LAK ΔSCF on r2SCAN geometries run on amorphous oxide with a metal composition of In:Ga:Zn = 1:3:2, O atom (of a hydroxyl; neighbours Zn at 1.99 Å (which has 5 O), Zn at 2.01 Å (4 O); H at 0.969 Å; 0.97 Å from the defect) at interstitial H (charge -1; as a hydroxyl; nearest metals Zn at 2.4 Å, Zn at 2.5 Å, Zn at 2.8 Å, In at 2.9 Å and Ga at 2.9 Å) (remark: a learned potential made the glass; metals trap two of the electrons, and in HSE06 such forms are almost never as stable as charge +1; without the cell's charged background, about 0.2 eV higher per unit of positive charge) finished: O 1s core-level shift (CLS) from the mean O binding energy in the pristine film = 0.93 eV
transition-state theory on ωB97M-V//r2SCAN+rVV10 run on α-quartz SiO2(10-10) with 7.6 vicinal silanols per nm², reaction O-H* + HfCl4 → O-HfCl3* + HCl (first ligand exchange), 1.31 nm² surface cell (remark: r2SCAN+rVV10 missed its lab check on barriers; a lower path may exist) finished: common logarithm of the barrier-crossing frequency per free site, in s⁻¹, from the gas at 1 Torr and 400 °C = 4.3, log10 k (s⁻¹) for barrier crossing from the adsorbed state, 100 °C = 4.9, log10 k (s⁻¹) for barrier crossing from the adsorbed state, 200 °C = 6.7, log10 k (s⁻¹) for barrier crossing from the adsorbed state, 300 °C = 7.9, log10 k (s⁻¹) for barrier crossing from the adsorbed state, 400 °C = 8.8
PBE0-D3(BJ)//ωB97X-D3(BJ) run on gas-phase ion-pair formation e⁻ + SiH3(NHtBu) → SiH2(NHtBu)⁺ + H⁻ + e⁻ (remark: not checked against measurements) finished: thermochemical onset at 0 K = 9.30 eV
r2SCAN + T-matrix and Boltzmann transport run on ZnInGaO4 in R3m, no. 160, B_Ga, ordered structure, charge state +2, off-center B, free-carrier scattering neglected, defect concentration 1 × 10²⁰ cm⁻³ (remark: this method missed its lab check on dopants that give free carriers; the real, disordered material conducts heat much less well) finished: mean inverse phonon lifetime at 0.5 THz from the defect mass difference alone = 0.0040 ns⁻¹, mean inverse phonon lifetime at 1 THz from the defect mass difference alone = 0.059 ns⁻¹, mean inverse phonon lifetime at 1.5 THz from the defect mass difference alone = 0.29 ns⁻¹, mean inverse phonon lifetime at 2 THz from the defect mass difference alone = 0.81 ns⁻¹, mean inverse phonon lifetime at 3 THz from the defect mass difference alone = 1.4 ns⁻¹, mean inverse phonon lifetime at 4 THz from the defect mass difference alone = 4.0 ns⁻¹
PBE0-D3(BJ) run on gaseous WI3 finished: central-atom-to-ligand W-I distance = 2.576 Å, IAO atomic charge at the W centre = 0.64 e, atoms-in-molecules (AIM) charge of the central W atom = 1.15 e
HSE06 + Boltzmann transport with a constant mean free path run on CsHgBr3 in Pm-3m, no. 221, cell and coordinates from the r²SCAN meta-GGA (remark: the same calculation in r2SCAN missed its lab check; without dispersion, so weakly bound layers or chains may lie too far apart; its Fermi surface is small, so slight doping could change this greatly; the mean Hall coefficient's sign depends on the scattering that is assumed) finished: normal Hall coefficient at 295 K (low field, negative for n-type conduction) = 150 ×10⁻¹⁰ m³/C
r2SCAN+rVV10 run on unsupported 6-cation-layer Hf0.5Zr0.5O2 (001) slab cleaved from the tetragonal P42/nmc phase, alternating Hf/Zr planes, coverage of 1 O_ads (peroxo) per 26 Å² per side, indexed to a 3.6 × 3.6 × 5.2 Å cell (remark: not checked against measurements) finished: surface excess stress parallel to the cell edge of length 5.06 Å (positive values indicate tension) = 2.28 N/m, tension-positive surface stress at right angles to the cell's 5.06 Å side = 2.39 N/m, unsigned shear surface stress along the cell's 5.06 Å side = 5.81 N/m
ωB97M-V//ωB97X-D3(BJ) run on gas-phase dissociation toluene⁺ → C7H7⁺ (SMILES Cc1[c]cccc1) + H (remark: not checked against measurements) finished: D(0 K) = 4.02 eV
HSE06 run on rhombohedral LiNbO3 in R3c, no. 161, Mg_i (remark: a lower state may be missing; the guest may have taken a host atom's site; a further charge may be stable; this method missed its lab check) finished: highest stable charge state = 2 e
PBEsol (partly with r2SCAN force constants) + Boltzmann transport (3- and 4-phonon and isotope scattering) run on monoclinic ZrO2, averaged over crystallographic directions (remark: not checked against measurements; the host's anharmonic force constants fit less well than usual) finished: lattice thermal conductivity (T = 300 K, boundary mean free path Λ_b = 20 nm) = 5.17 W/m·K, lattice thermal conductivity (T = 300 K, boundary mean free path Λ_b = 100 nm) = 7.63 W/m·K, lattice thermal conductivity (T = 300 K, boundary mean free path Λ_b = 1000 nm) = 9.95 W/m·K
rev-vdW-DF2//r2SCAN+rVV10 run on bare alpha-Al2O3(0001), reaction Al(acac)2* + Hacac(g) → Al(acac)3* + H* (on O) at a top Al atom (originally bonded to 3 O), 1.37 nm² surface cell (remark: not checked against measurements; a state may be metastable; crowded by its periodic images) finished: ligand uptake energy (negative = exothermic) = -1.81 eV
r²SCAN run on W in Im-3m, in tension along [221], other stresses relaxed finished: elastic modulus E in the small-strain limit = 411 GPa
r²SCAN run on diamond cubic Si in Fd-3m, no. 227, (Ge_Si–C_i) defect complex, charge +1, Cs symmetry, local vibrational mode: the highest of 2 finished: harmonic vibrational frequency = 879 1/cm, harmonic frequency calculated in the 64-atom host supercell with one k-point = 881 1/cm, harmonic vibrational wavenumber after ¹²C → ¹³C isotopic substitution of the defect's C = 853 1/cm, ω_harm (²⁸Si → ³⁰Si at one Si 1.77 Å from defect C) = 874 1/cm
r2SCAN on r2SCAN+rVV10 geometries run on bare Ru(0001) surface, O atom (bonded to C) of intact adsorbed CO, adsorbate coverage of 0.99 per nm² finished: initial-state Bader charge of O (no core hole) = -1.14 e, Bader charge of O with the core hole (hole charge included) = -0.72 e, increase in the adsorbate's Bader electron population with the core hole (an overestimate of the charge transfer) = 0.91
LC-ωPBE-D3(BJ)/SMD//B3LYP-D4 with no outer waters and a literature proton hydration energy run on aqueous-phase deprotonation reaction [Co(C3H4N2)(H2O)5]²⁺ → [Co(C3H4N2)(OH)(H2O)4]⁺ + H⁺, ligand, in any protonation state: imidazole (remark: the same calculation in ωB97M-V/SMD missed its lab check; the method's mean absolute error on like measurements is 4.1 log units) finished: pKa value at 25 °C = 12.2
ωB97X-D3(BJ) run on the gas-phase oxidative addition Ir(acac)(CO)2 + SiH2Cl2 → Ir(SiH2Cl)(acac)Cl(CO)2, acac: acetylacetonate finished: reaction entropy ΔS_r (298 K, 1 bar) = -167.4 J/(mol K), vibrational zero-point term in Δ_rH = 2.0 kJ/mol